Simulation summary

formula; system; theory; remark; result
CH₂CHC(O)CHCCHC* → CHCHC(O)CHCCHC* + H* on Ru(0001); -; RPBE//rev-vdW-DF2; -; energy barrier for the surface reaction from the adsorbed initial state 0.46 eV
surface reaction *HCl → *Cl + *H on the Mo(321) surface already carrying 9.0 chlorine atoms per nm²; surface cell area 1.11 nm²; optB88-vdW//rev-vdW-DF2; "the same calculation in rev-vdW-DF2 missed its lab check on clean surfaces' barriers; the layer rearranges into a higher form than its reference, and a lower one may exist; the saddle is mainly another motion than the bond's breaking"; "energy barrier for the surface reaction from the adsorbed initial state 0.64 eV; reverse E_a relative to isolated adsorbed products 1.81 eV; transition-state energy referenced to the vapor-phase reactant 0.38 eV"
reaction C2H2* → 2 CH* on Ir(111) precovered with 7.8 CH per nm²; surface cell area 1.03 nm²; rev-vdW-DF2; "this method missed its lab check on clean surfaces' barriers; the barrier may be too high, as the path starts above the reactants' lowest state"; "energy barrier for the surface reaction from the adsorbed initial state 1.20 eV; reverse E_a relative to isolated adsorbed products 1.32 eV"
elementary step hfac* → CF₃C(O)CC(CF₃)O* + H* over Rh(211); hfac: hexafluoroacetylacetonate; r2SCAN+rVV10//rev-vdW-DF2; "the same calculation in rev-vdW-DF2 missed its lab check; the slab's lower magnetic state isn't used"; energy barrier for the surface reaction from the adsorbed initial state 1.16 eV